Relaxed structures from a DFT study of Sc on B's site at the coherent twin boundary on (111) in BP (F-43m); a rotation twin

They can include metastable forms, forms that only their symmetry keeps from distorting, and reference structures, such as a clean host or a free molecule. Many lattices were held, and may come from another functional. Learned potentials proposed many of the starting structures, and made any amorphous part.

A periodic cell with the fault and a point defect at one site (167 B, 168 P and 1 Sc atoms), relaxed in r2SCAN:
336
Lattice="9.6139 -5.5506 0 0 11.1011 0 0 0 36.678" pbc="T T T"
P 9.609 -5.548 1.928
P 4.803 -2.773 1.927
P 8.007 -2.773 1.928
P 3.2 0.002 1.928
P 6.404 0.003 1.927
P 9.609 0.003 1.928
P 1.597 2.778 1.928
P 4.802 2.778 1.928
P 8.007 2.778 1.928
P 3.2 5.554 1.928
P 6.405 5.553 1.928
P 1.598 8.329 1.928
B 6.404 -3.697 2.58
B 9.608 -3.697 2.58
B 1.597 -0.922 2.58
B 4.802 -0.923 2.578
B 8.006 -0.922 2.579
B 3.199 1.853 2.579
B 6.403 1.854 2.579
B 9.609 1.854 2.58
B 1.597 4.629 2.578
B 4.802 4.629 2.579
B 8.006 4.629 2.58
B 3.2 7.404 2.579
P 6.4 -3.696 4.539
P 9.604 -3.696 4.539
P 4.797 -0.922 4.536
P 8.001 -0.92 4.538
P 3.194 1.854 4.538
P 6.398 1.855 4.537
P 9.604 1.855 4.538
P 1.592 4.631 4.536
P 4.797 4.631 4.538
P 8.002 4.63 4.539
P 3.196 7.406 4.537
P 1.593 10.181 4.539
B 8.001 -4.621 5.191
B 6.398 -1.845 5.191
B 9.603 -1.844 5.189
B 1.592 0.93 5.191
B 4.796 0.928 5.187
B 7.999 0.931 5.187
B 3.193 3.706 5.187
B 6.398 3.705 5.189
B 9.604 3.705 5.191
B 1.594 6.482 5.188
B 4.796 6.481 5.191
B 3.195 9.256 5.19
P 6.393 -1.843 7.149
P 9.599 -1.84 7.147
P 1.588 0.931 7.149
P 4.791 0.927 7.144
P 7.995 0.934 7.143
P 3.187 3.707 7.143
P 6.391 3.705 7.147
P 9.6 3.707 7.149
P 1.59 6.485 7.144
P 4.791 6.483 7.149
P 7.997 6.482 7.149
P 3.191 9.257 7.149
B 7.994 -2.767 7.8
B 3.19 0.005 7.802
B 6.394 0.007 7.803
B 9.599 0.017 7.79
B 1.587 2.783 7.799
B 4.783 2.776 7.79
B 7.995 2.781 7.799
B 3.189 5.557 7.803
B 6.391 5.558 7.799
B 9.599 5.557 7.804
B 1.589 8.333 7.802
B 4.791 8.333 7.807
P 7.992 -2.761 9.781
P 3.186 0.004 9.786
P 6.39 0.008 9.788
P 9.596 0.028 9.765
P 1.581 2.789 9.781
P 4.772 2.772 9.765
P 7.987 2.782 9.78
P 3.185 5.559 9.788
P 6.384 5.556 9.781
P 9.598 5.557 9.788
P 1.587 8.335 9.786
P 4.785 8.335 9.793
B 6.388 -1.842 10.449
B 9.594 -1.809 10.405
B 1.588 0.935 10.442
B 4.785 0.929 10.446
B 7.992 0.936 10.443
B 3.183 3.707 10.443
B 6.361 3.692 10.405
B 9.596 3.703 10.442
B 1.585 6.488 10.446
B 4.786 6.485 10.449
B 7.991 6.484 10.437
B 3.183 9.26 10.456
P 9.596 -1.801 12.34
P 6.355 3.686 12.34
P 6.387 -1.84 12.411
P 1.59 0.933 12.399
P 4.785 0.925 12.41
P 7.992 0.935 12.406
P 3.183 3.707 12.406
P 9.598 3.702 12.399
P 1.588 6.489 12.41
P 4.784 6.485 12.41
P 7.994 6.483 12.393
P 3.169 9.268 12.422
B 9.609 -3.635 12.948
B 7.95 4.592 12.948
B 4.779 -0.923 13.074
B 7.991 -0.913 13.056
B 6.385 1.848 13.06
B 3.189 1.857 13.068
B 9.597 1.855 13.068
B 1.589 4.642 13.06
B 4.783 4.631 13.056
B 3.186 7.418 13.074
B 6.396 7.405 13.052
B 1.565 10.194 13.097
P 0.093 2.228 14.83
P 7.727 4.35 14.83
P 4.774 -0.935 15.044
P 7.98 -0.889 15.031
P 3.205 1.85 15.037
P 6.367 1.794 15.04
P 9.611 1.844 15.037
P 4.758 4.629 15.031
P 1.626 4.684 15.04
P 3.192 7.427 15.044
P 6.413 7.394 15.012
P 1.496 10.233 15.081
B 8.021 -2.713 15.659
B 3.164 -0.005 15.702
B 6.364 -0.022 15.693
B 9.61 0.002 15.695
B 7.967 2.661 15.697
B 4.8 2.772 15.695
B 1.675 2.865 15.696
B 6.356 5.505 15.659
B 3.198 5.594 15.693
B 4.804 8.323 15.698
B 1.583 8.358 15.702
Sc 8.898 5.959 16
P 8.054 -2.786 17.664
P 3.227 -0.01 17.673
P 6.423 -0.019 17.663
P 1.626 2.771 17.671
P 4.819 2.757 17.664
P 8.024 2.751 17.671
P 0.018 5.543 17.664
P 3.225 5.543 17.663
P 6.436 5.514 17.665
P 1.619 8.305 17.673
P 4.823 8.313 17.661
P 0.12 11.028 18.102
B 6.427 -1.875 18.318
B 4.828 0.907 18.33
B 8.027 0.904 18.328
B 0.03 3.694 18.327
B 3.227 3.692 18.328
B 6.426 3.672 18.327
B 1.625 6.461 18.33
B 4.833 6.467 18.318
B 3.22 9.238 18.327
B 1.701 0.949 18.424
B 8.041 6.455 18.402
B 0.025 9.148 18.424
P 6.432 -1.87 20.292
P 4.831 0.912 20.299
P 8.032 0.904 20.299
P 0.023 3.687 20.295
P 3.23 3.688 20.299
P 6.429 3.682 20.295
P 1.623 6.456 20.299
P 4.833 6.461 20.292
P 8.018 6.469 20.334
P 3.227 9.235 20.293
P 1.67 0.937 20.357
P 0.02 9.182 20.357
B 4.829 -0.941 20.945
B 8.031 -0.944 20.948
B 4.83 4.613 20.948
B 3.226 7.384 20.945
B 0.029 1.841 20.961
B 6.433 1.832 20.951
B 3.254 1.852 20.994
B 1.626 4.609 20.951
B 8.03 4.6 20.961
B 0.021 7.352 20.994
B 6.421 7.39 20.972
B 1.629 10.157 20.962
P 4.828 -0.94 22.91
P 8.031 -0.942 22.913
P 0.021 1.839 22.92
P 3.24 1.845 22.937
P 6.431 1.836 22.915
P 1.623 4.61 22.915
P 4.828 4.613 22.913
P 8.029 4.609 22.92
P 0.02 7.368 22.938
P 3.225 7.386 22.911
P 6.422 7.391 22.925
P 1.625 10.16 22.919
B 8.029 -2.788 23.57
B 3.228 -0.013 23.57
B 6.429 -0.014 23.565
B 1.626 2.763 23.572
B 4.836 2.767 23.58
B 8.031 2.757 23.572
B 0.019 5.526 23.58
B 3.224 5.537 23.565
B 6.427 5.538 23.57
B 1.623 8.308 23.57
B 4.822 8.314 23.571
B 0.02 11.087 23.566
P 8.028 -2.786 25.529
P 3.223 -0.012 25.528
P 6.426 -0.012 25.525
P 1.619 2.765 25.529
P 4.829 2.768 25.533
P 8.028 2.763 25.529
P 0.016 5.533 25.533
P 3.221 5.539 25.525
P 6.425 5.539 25.528
P 1.62 8.313 25.528
P 4.821 8.316 25.528
P 0.017 11.09 25.526
B 6.424 -1.861 26.18
B 1.619 0.914 26.179
B 4.824 0.915 26.181
B 8.027 0.912 26.181
B 0.016 3.686 26.186
B 3.222 3.69 26.181
B 6.428 3.691 26.186
B 1.618 6.463 26.181
B 4.822 6.465 26.18
B 8.027 6.465 26.18
B 0.016 9.239 26.179
B 3.22 9.24 26.183
P 8.024 -4.633 28.162
P 3.217 -1.858 28.164
P 6.421 -1.858 28.163
P 1.615 0.917 28.162
P 4.82 0.917 28.163
P 8.024 0.917 28.163
P 0.012 3.691 28.166
P 3.217 3.693 28.164
P 6.422 3.693 28.166
P 1.615 6.467 28.163
P 4.819 6.468 28.163
P 0.012 9.243 28.162
B 4.819 -2.783 28.82
B 8.023 -2.783 28.82
B 0.012 -0.007 28.819
B 3.216 -0.007 28.82
B 6.421 -0.007 28.82
B 1.614 2.767 28.82
B 4.819 2.768 28.82
B 8.024 2.768 28.821
B 0.012 5.543 28.82
B 3.216 5.543 28.82
B 6.421 5.544 28.821
B 1.614 8.318 28.82
P 4.815 -2.78 30.776
P 8.019 -2.78 30.776
P 0.008 -0.005 30.775
P 3.213 -0.005 30.776
P 6.418 -0.005 30.776
P 1.611 2.77 30.776
P 4.815 2.77 30.776
P 8.02 2.77 30.776
P 0.008 5.546 30.776
P 3.213 5.546 30.776
P 6.417 5.546 30.776
P 1.611 8.321 30.776
B 6.417 -3.705 31.428
B 1.61 -0.929 31.427
B 4.815 -0.929 31.427
B 8.019 -0.93 31.427
B 0.008 1.846 31.427
B 3.212 1.846 31.428
B 6.417 1.846 31.427
B 1.61 4.621 31.427
B 4.815 4.621 31.427
B 8.019 4.621 31.427
B 0.008 7.397 31.428
B 3.212 7.396 31.427
P 6.414 -3.703 33.386
P 1.607 -0.927 33.385
P 4.811 -0.927 33.386
P 8.016 -0.927 33.386
P 0.004 1.848 33.386
P 3.209 1.848 33.386
P 6.414 1.848 33.386
P 1.607 4.623 33.386
P 4.811 4.623 33.386
P 8.016 4.623 33.386
P 0.005 7.399 33.386
P 3.209 7.399 33.386
B 8.015 -4.627 34.037
B 3.208 -1.852 34.037
B 6.413 -1.852 34.037
B 1.606 0.923 34.037
B 4.811 0.923 34.037
B 8.015 0.924 34.037
B 0.004 3.699 34.037
B 3.208 3.699 34.037
B 6.413 3.699 34.037
B 1.606 6.474 34.037
B 4.811 6.474 34.037
B 0.004 9.25 34.037
P 8.012 -4.625 35.996
P 3.205 -1.85 35.996
P 6.41 -1.85 35.996
P 1.602 0.925 35.996
P 4.807 0.925 35.996
P 8.012 0.926 35.996
P 0 3.701 35.996
P 3.205 3.701 35.996
P 6.409 3.701 35.996
P 1.603 6.476 35.996
P 4.807 6.476 35.996
P 0 9.251 35.996
B 4.807 -2.775 36.647
B 8.011 -2.775 36.647
B -0.001 0.001 36.647
B 3.204 0.001 36.647
B 6.409 0.001 36.647
B 1.602 2.776 36.647
B 4.806 2.776 36.647
B 8.011 2.776 36.647
B -0.001 5.552 36.647
B 3.204 5.551 36.647
B 6.409 5.551 36.648
B 1.602 8.327 36.647

A periodic cell with the fault and a point defect at one site (167 B, 168 P and 1 Sc atoms), relaxed in r2SCAN:
336
Lattice="9.6139 -5.5506 0 0 11.1011 0 0 0 36.678" pbc="T T T"
P 4.814 -2.773 1.929
P 8.018 -2.773 1.929
P 0.006 0.002 1.93
P 3.211 0.002 1.93
P 6.416 0.002 1.929
P 1.609 2.777 1.93
P 4.813 2.777 1.929
P 8.018 2.777 1.929
P 0.007 5.553 1.929
P 3.211 5.553 1.929
P 6.416 5.552 1.929
P 1.609 8.328 1.929
B 6.417 -3.698 2.581
B 1.61 -0.923 2.582
B 4.814 -0.922 2.581
B 8.019 -0.922 2.58
B 0.007 1.853 2.581
B 3.212 1.853 2.582
B 6.416 1.853 2.58
B 1.61 4.628 2.581
B 4.814 4.627 2.58
B 8.019 4.628 2.581
B 0.007 7.404 2.581
B 3.213 7.404 2.58
P 6.421 -3.696 4.54
P 1.613 -0.921 4.541
P 4.818 -0.92 4.539
P 8.023 -0.92 4.538
P 0.011 1.855 4.54
P 3.216 1.855 4.541
P 6.419 1.855 4.538
P 1.614 4.63 4.539
P 4.818 4.629 4.538
P 8.022 4.63 4.54
P 0.011 7.406 4.54
P 3.217 7.405 4.538
B 8.023 -4.621 5.192
B 3.217 -1.845 5.191
B 6.423 -1.844 5.188
B 1.614 0.93 5.193
B 4.819 0.931 5.192
B 8.021 0.931 5.189
B 0.012 3.706 5.191
B 3.217 3.706 5.192
B 6.421 3.705 5.192
B 1.616 6.481 5.188
B 4.819 6.478 5.189
B 0.012 9.256 5.192
P 3.223 -1.844 7.149
P 6.427 -1.843 7.144
P 8.024 0.935 7.145
P 0.016 3.711 7.148
P 1.619 6.485 7.144
P 4.823 6.479 7.145
P 8.027 -4.619 7.151
P 1.618 0.932 7.151
P 4.823 0.933 7.151
P 3.221 3.708 7.151
P 6.424 3.707 7.15
P 0.015 9.258 7.151
B 4.832 -2.774 7.791
B 8.028 -2.767 7.8
B 0.016 0.007 7.805
B 3.223 0.008 7.801
B 6.425 0.007 7.804
B 1.62 2.784 7.801
B 4.824 2.783 7.808
B 8.025 2.783 7.804
B 0.015 5.568 7.791
B 3.22 5.558 7.804
B 6.424 5.556 7.804
B 1.619 8.333 7.8
P 4.843 -2.777 9.766
P 8.033 -2.76 9.782
P 0.016 0.008 9.79
P 3.23 0.007 9.783
P 6.429 0.009 9.79
P 1.623 2.791 9.783
P 4.829 2.786 9.794
P 8.028 2.786 9.787
P 0.018 5.579 9.766
P 3.224 5.56 9.79
P 6.428 5.557 9.787
P 1.628 8.334 9.782
B 8.026 -4.615 10.443
B 3.253 -1.857 10.406
B 6.431 -1.842 10.444
B 1.623 0.935 10.439
B 8.029 0.939 10.447
B 0.02 3.743 10.406
B 1.622 6.488 10.444
B 4.829 6.481 10.447
B 0.018 9.255 10.443
B 4.828 0.936 10.45
B 3.226 3.71 10.45
B 6.432 3.711 10.457
P 3.259 -1.862 12.341
P 0.018 3.751 12.341
P 8.024 -4.616 12.401
P 6.431 -1.842 12.408
P 1.62 0.934 12.395
P 4.83 0.936 12.412
P 8.026 0.94 12.411
P 3.228 3.712 12.412
P 6.445 3.719 12.423
P 1.622 6.487 12.407
P 4.829 6.477 12.411
P 0.016 9.254 12.401
B 1.664 -0.957 12.949
B 0.004 1.917 12.949
B 6.425 -3.691 13.069
B 4.83 -0.918 13.057
B 8.025 -0.907 13.062
B 3.217 1.856 13.053
B 6.428 1.869 13.075
B 1.622 4.639 13.057
B 4.834 4.629 13.076
B 8.049 4.645 13.099
B 0.017 7.407 13.069
B 3.229 7.4 13.061
P 9.52 -3.32 14.831
P 1.887 9.902 14.831
P 6.408 -3.699 15.039
P 4.856 -0.92 15.032
P 7.987 -0.864 15.042
P 3.2 1.846 15.013
P 6.42 1.879 15.045
P 4.839 4.618 15.045
P 1.633 4.663 15.032
P 3.246 7.347 15.041
P 0.002 7.397 15.039
P 8.118 4.685 15.083
B 4.813 -2.777 15.696
B 7.937 -2.683 15.698
B 3.257 -0.044 15.66
B 6.415 0.046 15.694
B 1.592 2.84 15.66
B 4.808 2.775 15.699
B 8.03 2.809 15.703
B 3.249 5.531 15.694
B 6.45 5.547 15.703
B 0.003 5.554 15.696
B 1.646 8.213 15.698
Sc 0.714 0.411 16.001
P 7.987 -2.778 17.672
P 3.177 -0.035 17.665
P 6.388 -0.007 17.664
P 9.594 -0.005 17.665
P 1.559 2.766 17.666
P 4.79 2.764 17.663
P 7.994 2.756 17.675
P 3.19 5.533 17.664
P 6.386 5.542 17.675
P 1.59 8.303 17.672
P 4.794 8.309 17.665
P 9.493 5.479 18.104
B 6.385 -1.858 18.329
B 9.583 -1.855 18.328
B 4.779 0.918 18.32
B 7.987 0.911 18.332
B 3.186 3.678 18.32
B 6.392 3.689 18.328
B 1.585 6.456 18.329
B 4.785 6.459 18.332
B 3.187 9.224 18.328
B 1.572 0.906 18.403
B 9.588 3.599 18.425
B 7.912 6.501 18.425
P 6.383 -1.861 20.3
P 9.59 -1.862 20.296
P 1.595 0.919 20.335
P 4.78 0.912 20.293
P 7.99 0.907 20.3
P 3.181 3.681 20.293
P 6.386 3.686 20.294
P 1.581 6.456 20.3
P 4.782 6.464 20.3
P 3.184 9.233 20.296
P 9.593 3.632 20.359
P 7.944 6.489 20.359
B 4.783 -0.937 20.949
B 6.386 1.835 20.946
B 1.582 4.608 20.949
B 4.784 4.611 20.946
B 9.584 -3.708 20.962
B 7.986 -0.94 20.952
B 3.192 1.841 20.973
B 9.592 1.803 20.995
B 7.984 4.608 20.963
B 3.18 7.384 20.952
B 6.359 7.403 20.995
B 1.582 10.152 20.962
P 9.593 -3.71 22.921
P 4.785 -0.937 22.915
P 7.99 -0.94 22.916
P 3.191 1.841 22.927
P 6.388 1.836 22.912
P 9.593 1.819 22.939
P 1.582 4.61 22.915
P 4.785 4.612 22.912
P 7.988 4.61 22.921
P 3.182 7.388 22.916
P 6.373 7.397 22.939
P 1.584 10.161 22.921
B 7.988 -2.787 23.574
B 3.186 -0.012 23.572
B 6.388 -0.013 23.566
B 9.594 -0.024 23.582
B 1.584 2.763 23.572
B 4.791 2.764 23.573
B 7.99 2.758 23.572
B 3.184 5.537 23.566
B 6.385 5.539 23.572
B 9.593 5.537 23.568
B 1.582 8.309 23.574
B 4.777 8.319 23.582
P 7.994 -2.785 25.531
P 3.189 -0.011 25.53
P 6.392 -0.011 25.527
P 9.597 -0.018 25.535
P 1.586 2.765 25.53
P 4.793 2.766 25.53
P 7.993 2.763 25.529
P 3.188 5.539 25.527
P 6.39 5.539 25.529
P 9.597 5.539 25.527
P 1.586 8.314 25.531
P 4.784 8.318 25.535
B 6.391 -1.86 26.183
B 9.598 -1.864 26.188
B 1.586 0.915 26.181
B 4.792 0.915 26.182
B 7.995 0.913 26.182
B 3.19 3.69 26.182
B 6.394 3.69 26.185
B 9.597 3.689 26.181
B 1.586 6.463 26.182
B 4.789 6.466 26.182
B 7.994 6.465 26.181
B 3.186 9.242 26.188
P 6.397 -1.858 28.165
P 9.602 -1.86 28.167
P 1.59 0.917 28.164
P 4.795 0.917 28.164
P 7.999 0.916 28.164
P 3.193 3.692 28.164
P 6.397 3.692 28.166
P 9.601 3.692 28.164
P 1.591 6.467 28.165
P 4.794 6.468 28.165
P 7.999 6.467 28.164
P 3.191 9.244 28.167
B 8 -2.783 28.822
B 3.193 -0.007 28.822
B 6.398 -0.008 28.822
B 9.603 -0.008 28.822
B 1.592 2.767 28.822
B 4.796 2.768 28.821
B 8 2.767 28.821
B 3.193 5.543 28.822
B 6.398 5.543 28.821
B 9.602 5.543 28.821
B 1.59 8.318 28.822
B 4.795 8.318 28.822
P 8.004 -2.781 30.778
P 3.197 -0.005 30.778
P 6.402 -0.005 30.777
P 9.606 -0.005 30.777
P 1.595 2.77 30.778
P 4.799 2.77 30.777
P 8.004 2.77 30.777
P 3.197 5.545 30.777
P 6.402 5.545 30.777
P 9.606 5.545 30.777
P 1.594 8.32 30.778
P 4.799 8.32 30.778
B 9.607 -3.705 31.428
B 4.8 -0.93 31.429
B 8.005 -0.93 31.429
B 3.198 1.845 31.429
B 6.403 1.845 31.429
B 9.607 1.845 31.429
B 1.596 4.62 31.429
B 4.8 4.62 31.429
B 8.005 4.62 31.428
B 3.198 7.396 31.429
B 6.402 7.396 31.429
B 1.596 10.171 31.428
P 9.611 -3.704 33.387
P 4.804 -0.928 33.387
P 8.009 -0.928 33.387
P 3.202 1.847 33.388
P 6.406 1.847 33.387
P 9.611 1.847 33.387
P 1.599 4.623 33.387
P 4.804 4.622 33.387
P 8.009 4.622 33.387
P 3.202 7.398 33.387
P 6.406 7.398 33.387
P 1.599 10.173 33.387
B 6.407 -1.853 34.039
B 9.612 -1.853 34.038
B 1.6 0.923 34.039
B 4.805 0.922 34.039
B 8.01 0.923 34.039
B 3.203 3.698 34.039
B 6.407 3.698 34.039
B 9.612 3.698 34.039
B 1.6 6.473 34.039
B 4.805 6.473 34.039
B 8.01 6.473 34.039
B 3.203 9.249 34.038
P 8.013 -4.626 35.997
P 3.206 -1.851 35.997
P 6.411 -1.851 35.997
P 1.604 0.925 35.997
P 4.809 0.924 35.997
P 8.013 0.925 35.997
P 0.002 3.7 35.997
P 3.206 3.7 35.997
P 6.411 3.7 35.997
P 1.604 6.475 35.997
P 4.809 6.475 35.997
P 0.002 9.25 35.997
B 4.81 -2.775 36.649
B 8.014 -2.775 36.649
B 0.003 0 36.649
B 3.207 0 36.649
B 6.412 0 36.648
B 1.605 2.775 36.649
B 4.809 2.775 36.648
B 8.014 2.775 36.649
B 0.003 5.551 36.649
B 3.207 5.551 36.648
B 6.412 5.55 36.649
B 1.605 8.326 36.649

A periodic cell with the fault and a point defect at one site (167 B, 168 P and 1 Sc atoms), relaxed in r2SCAN:
336
Lattice="9.6139 -5.5506 0 0 11.1011 0 0 0 36.678" pbc="T T T"
P 8.011 -2.777 1.939
P 3.204 -0.001 1.939
P 6.409 -0.001 1.939
P 1.601 2.774 1.939
P 4.806 2.774 1.939
P 8.011 2.774 1.939
P -0.001 5.55 1.938
P 3.204 5.549 1.939
P 6.409 5.549 1.939
P 1.602 8.325 1.939
P 4.807 8.324 1.939
P -0.001 11.1 1.94
B 4.806 -0.927 2.592
B 8.012 -0.926 2.593
B 0 1.849 2.594
B 3.204 1.849 2.593
B 6.408 1.849 2.593
B 1.601 4.625 2.592
B 4.807 4.624 2.593
B 8.011 4.624 2.593
B 0 7.4 2.593
B 3.205 7.4 2.593
B 6.409 7.399 2.593
B 1.602 10.175 2.593
P 4.806 -0.928 4.554
P 8.012 -0.927 4.554
P -0.001 1.848 4.556
P 3.203 1.848 4.555
P 6.408 1.848 4.554
P 1.601 4.624 4.554
P 4.806 4.623 4.554
P 8.011 4.623 4.555
P -0.001 7.399 4.555
P 3.205 7.399 4.554
P 6.41 7.399 4.555
P 1.602 10.174 4.555
B 6.41 -1.852 5.207
B 1.601 0.923 5.21
B 4.806 0.922 5.207
B 8.01 0.924 5.207
B 0 3.698 5.209
B 3.203 3.699 5.207
B 6.409 3.699 5.209
B 1.603 6.475 5.207
B 4.807 6.473 5.207
B 8.012 6.473 5.21
B -0.001 9.25 5.21
B 3.204 9.249 5.209
P 6.411 -1.852 7.167
P 1.601 0.923 7.172
P 4.806 0.921 7.167
P 8.011 0.925 7.167
P 0 3.699 7.171
P 3.203 3.698 7.167
P 6.409 3.698 7.17
P 1.603 6.475 7.167
P 4.808 6.472 7.167
P 8.012 6.473 7.171
P 0 9.25 7.171
P 3.205 9.249 7.171
B 8.012 -2.779 7.826
B 3.203 -0.001 7.826
B 6.409 -0.002 7.824
B 1.602 2.772 7.826
B 4.803 2.771 7.818
B 8.013 2.774 7.826
B 3.205 5.549 7.824
B 6.411 5.549 7.826
B 0 5.554 7.818
B 1.601 8.325 7.826
B 4.811 8.322 7.818
B 0 11.099 7.831
P 8.015 -2.775 9.814
P 3.206 -0.006 9.814
P 6.41 -0.002 9.809
P 1.6 2.776 9.814
P 4.797 2.767 9.798
P 8.008 2.774 9.813
P 3.205 5.549 9.809
P 6.409 5.545 9.814
P 0 5.56 9.798
P 1.606 8.325 9.813
P 4.817 8.318 9.798
P 0 11.099 9.821
B 6.412 -1.853 10.468
B 1.598 0.92 10.482
B 4.805 0.921 10.469
B 8.011 0.926 10.468
B 0 3.718 10.453
B 3.202 3.697 10.468
B 6.392 3.688 10.453
B 1.603 6.476 10.468
B 4.809 6.472 10.468
B 8.016 6.471 10.482
B 3.222 9.239 10.453
B 0 9.254 10.482
P 6.413 -1.849 12.428
P 4.808 0.919 12.429
P 8.008 0.925 12.428
P 0.001 3.732 12.4
P 3.202 3.702 12.428
P 6.381 3.682 12.4
P 1.608 6.475 12.428
P 4.807 6.469 12.428
P 3.235 9.232 12.4
P 7.997 -4.618 12.455
P 1.618 0.932 12.455
P 0.001 9.232 12.455
B 4.819 -0.928 13.086
B 8.008 -0.917 13.086
B 6.403 1.84 13.087
B 0.001 1.926 13.075
B 3.216 1.855 13.096
B 1.607 4.634 13.086
B 4.796 4.622 13.087
B 7.946 4.585 13.075
B 0.001 7.386 13.095
B 3.212 7.39 13.087
B 6.399 7.405 13.095
B 1.67 10.136 13.075
Sc 0 11.099 14.835
P 1.988 -1.148 15.017
P 0.001 2.292 15.018
P 7.628 4.401 15.017
P 4.872 -0.934 15.056
P 7.986 -0.868 15.056
P 6.372 1.797 15.056
P 3.212 1.852 15.056
P 4.744 4.617 15.056
P 1.629 4.682 15.056
P 3.243 7.346 15.056
P 0.001 7.391 15.055
P 6.404 7.403 15.055
B 7.945 -2.676 15.725
B 3.327 0.006 15.725
B 6.41 -0.002 15.71
B 7.959 2.664 15.725
B 4.804 2.771 15.709
B 1.671 2.875 15.725
B 3.205 5.549 15.71
B 0.001 5.552 15.709
B 6.289 5.556 15.725
B 1.657 8.215 15.725
B 4.811 8.322 15.709
P 0.002 -0.001 17.552
P 4.811 -2.779 17.674
P 8.006 -2.769 17.676
P 3.217 0 17.676
P 6.411 -0.001 17.674
P 1.61 2.782 17.676
P 4.805 2.772 17.674
P 8.009 2.764 17.676
P 3.206 5.549 17.674
P 0.001 5.552 17.674
P 6.4 5.551 17.676
P 1.608 8.314 17.676
B 8.026 -4.635 18.29
B 6.408 -1.848 18.331
B 1.59 0.916 18.29
B 4.812 0.924 18.332
B 8.011 0.92 18.331
B 0.001 3.702 18.322
B 3.208 3.702 18.332
B 6.407 3.697 18.322
B 1.605 6.47 18.331
B 4.804 6.474 18.331
B 3.209 9.247 18.322
B 0.001 9.265 18.29
P 8.014 -4.627 20.261
P 3.206 -1.851 20.284
P 6.409 -1.851 20.29
P 1.603 0.923 20.26
P 4.81 0.925 20.29
P 8.013 0.922 20.29
P 0.001 3.699 20.284
P 3.208 3.7 20.29
P 6.411 3.699 20.284
P 1.603 6.472 20.29
P 4.807 6.476 20.29
P 0.002 9.25 20.261
B 6.414 -3.704 20.935
B 1.601 -0.925 20.925
B 4.807 -0.926 20.941
B 8.013 -0.927 20.941
B 0.001 1.845 20.925
B 3.202 1.847 20.935
B 6.412 1.85 20.941
B 1.603 4.623 20.941
B 4.809 4.624 20.94
B 8.016 4.626 20.925
B 0.001 7.403 20.934
B 3.205 7.4 20.941
P 6.412 -3.702 22.896
P 1.602 -0.925 22.891
P 4.808 -0.926 22.901
P 8.013 -0.927 22.901
P 0.002 1.847 22.891
P 3.205 1.849 22.896
P 6.411 1.85 22.9
P 1.603 4.624 22.901
P 4.809 4.625 22.9
P 8.015 4.625 22.891
P 0.002 7.402 22.896
P 3.206 7.401 22.9
B 0.001 -0.001 23.548
B 4.809 -2.777 23.552
B 8.014 -2.778 23.55
B 3.204 -0.001 23.55
B 6.411 -0.001 23.553
B 1.602 2.773 23.55
B 4.807 2.774 23.552
B 8.014 2.776 23.55
B 3.206 5.55 23.553
B 6.413 5.549 23.55
B 0.001 5.551 23.552
B 1.603 8.327 23.55
P 4.809 -2.776 25.512
P 8.014 -2.777 25.511
P 0.001 -0.001 25.51
P 3.205 -0.001 25.511
P 6.411 -0.001 25.513
P 1.603 2.774 25.511
P 4.808 2.774 25.512
P 8.013 2.776 25.511
P 6.412 5.55 25.511
P 0.001 5.55 25.512
P 3.206 5.55 25.513
P 1.603 8.326 25.511
B 8.014 -4.627 26.167
B 3.206 -1.851 26.167
B 6.411 -1.851 26.167
B 1.603 0.924 26.167
B 4.807 0.924 26.167
B 8.013 0.925 26.167
B 0.001 3.7 26.167
B 3.205 3.699 26.167
B 6.411 3.7 26.167
B 1.604 6.475 26.167
B 4.809 6.475 26.167
B 0.001 9.251 26.167
P 8.013 -4.627 28.152
P 3.206 -1.851 28.152
P 6.41 -1.851 28.152
P 1.603 0.924 28.152
P 4.807 0.924 28.152
P 8.012 0.925 28.153
P 0.001 3.7 28.151
P 3.205 3.699 28.152
P 6.41 3.699 28.152
P 1.603 6.475 28.152
P 4.808 6.475 28.153
P 0.001 9.25 28.152
B 4.808 -2.776 28.811
B 8.013 -2.776 28.811
B 0.001 -0.001 28.812
B 3.205 -0.001 28.811
B 6.41 -0.001 28.811
B 1.603 2.774 28.811
B 4.808 2.775 28.811
B 8.012 2.775 28.811
B 0.001 5.55 28.811
B 3.206 5.55 28.811
B 6.411 5.549 28.811
B 1.603 8.325 28.811
P 4.807 -2.776 30.77
P 8.012 -2.776 30.77
P 0.001 -0.001 30.771
P 3.205 -0.001 30.77
P 6.41 -0.001 30.77
P 1.603 2.774 30.77
P 4.807 2.774 30.77
P 8.012 2.775 30.77
P 0 5.55 30.77
P 3.205 5.55 30.77
P 6.41 5.55 30.77
P 1.603 8.325 30.77
B 6.41 -3.701 31.424
B 1.603 -0.926 31.424
B 4.808 -0.926 31.424
B 8.012 -0.926 31.424
B 0.001 1.849 31.424
B 3.205 1.849 31.424
B 6.41 1.849 31.424
B 1.603 4.625 31.424
B 4.808 4.625 31.424
B 8.012 4.625 31.425
B 0.001 7.4 31.424
B 3.205 7.4 31.424
P 6.409 -3.701 33.385
P 1.603 -0.926 33.386
P 4.807 -0.926 33.386
P 8.011 -0.926 33.385
P 0 1.85 33.385
P 3.205 1.85 33.385
P 6.409 1.85 33.385
P 1.602 4.625 33.385
P 4.807 4.625 33.385
P 8.012 4.625 33.386
P 0 7.4 33.385
P 3.205 7.4 33.385
B 8.012 -4.626 34.04
B 3.205 -1.851 34.04
B 6.409 -1.851 34.04
B 1.603 0.925 34.039
B 4.807 0.925 34.039
B 8.012 0.925 34.039
B 0 3.7 34.039
B 3.205 3.7 34.039
B 6.409 3.7 34.04
B 1.602 6.475 34.039
B 4.807 6.475 34.039
B 0 9.25 34.04
P 8.011 -4.626 36.001
P 3.204 -1.851 36.001
P 6.409 -1.851 36.001
P 1.602 0.924 36.001
P 4.807 0.925 36.001
P 8.011 0.925 36.001
P 0 3.7 36.001
P 3.204 3.7 36.001
P 6.409 3.7 36.002
P 1.602 6.475 36.001
P 4.807 6.475 36.001
P 0 9.251 36.002
B 4.807 -2.776 36.655
B 8.011 -2.776 36.655
B 0 0 36.656
B 3.204 0 36.655
B 6.409 0 36.655
B 1.602 2.775 36.655
B 4.806 2.775 36.655
B 8.011 2.775 36.655
B 0 5.55 36.655
B 3.204 5.55 36.655
B 6.409 5.55 36.655
B 1.602 8.325 36.655
